Calculated properties

orthorhombic TaPd$_2$ [Cmcm, #63]
functional: HSE06
remark: doubtful
shear sound speed (polycrystalline): 2.237 km s⁻¹
elastic Debye temperature θ$_D$: 299.5 K

Hf3VC2Si2 [P3m1]
functional: PBEsol
shear sound speed (polycrystalline): 3.407 km s⁻¹
elastic Debye temperature θ$_D$: 465.4 K

TiPd2 [Immm]
functional: PBEsol
shear sound speed (polycrystalline): 2.271 km s⁻¹
elastic Debye temperature θ$_D$: 310.6 K

CdHgC4N4SeS3 [P1]
functional: PBEsol
shear sound speed (polycrystalline): 0.910 km s⁻¹
elastic Debye temperature θ$_D$: 107.2 K

tetragonal Y$_2$CuIr [P4/mmm, #123]
functional: PET-OMAD-S (machine-learned potential)
shear sound speed (polycrystalline): 2.094 km s⁻¹
elastic Debye temperature θ$_D$: 259.2 K

monoclinic ordered Ba$_{0.125}$Sr$_{0.875}$Sn$_2$ [Pm, #6]
functional: PET-OMAD-S (machine-learned potential)
shear sound speed (polycrystalline): 1.438 km s⁻¹
elastic Debye temperature θ$_D$: 152.1 K

CsAgCdSe2 [Cmme]
functional: PBEsol
shear sound speed (polycrystalline): 1.208 km s⁻¹
elastic Debye temperature θ$_D$: 129.7 K

RhScAl2S6 [R-3]
functional: vdW-DF2
shear sound speed (polycrystalline): 3.509 km s⁻¹
elastic Debye temperature θ$_D$: 427.2 K

orthorhombic ordered KIn$_{0.5}$Ga$_{0.5}$H$_2$ [Amm2, #38]
functional: PBEsol0
shear sound speed (polycrystalline): 2.002 km s⁻¹
elastic Debye temperature θ$_D$: 246.4 K

cubic NaRbTe [F-43m, #216]
functional: PBEsol
remark: doubtful: two programs disagree under PBEsol
shear sound speed (polycrystalline): 1.023 km s⁻¹
elastic Debye temperature θ$_D$: 99.49 K

InZnRhO4 [Imma]
functional: PBEsol
shear sound speed (polycrystalline): 2.752 km s⁻¹
elastic Debye temperature θ$_D$: 405.4 K

tetragonal YScV$_2$O$_8$ [I-4, #82]
functional: PET-OMAD-S (machine-learned potential)
shear sound speed (polycrystalline): 3.519 km s⁻¹
elastic Debye temperature θ$_D$: 530.0 K

monoclinic Ba$_2$PdPtTe$_2$ [Pc, #7]
functional: SevenNet-l3i5 (machine-learned potential)
shear sound speed (polycrystalline): 1.625 km s⁻¹
elastic Debye temperature θ$_D$: 174.7 K

Zn3PCl2I [Pm]
functional: PBEsol
shear sound speed (polycrystalline): 1.974 km s⁻¹
elastic Debye temperature θ$_D$: 222.8 K

monoclinic ordered Cd$_{0.6}$Zn$_{0.2}$Hg$_{0.2}$Se$_{0.8}$Te$_{0.2}$ [Cm, #8]
functional: Stillinger-Weber (force field)
shear sound speed (polycrystalline): 2.075 km s⁻¹
elastic Debye temperature θ$_D$: 227.1 K

monoclinic SnPt$_3$O$_8$ [C2/m, #12]
functional: PET-OMAD-S (machine-learned potential)
shear sound speed (polycrystalline): 2.928 km s⁻¹
elastic Debye temperature θ$_D$: 438.1 K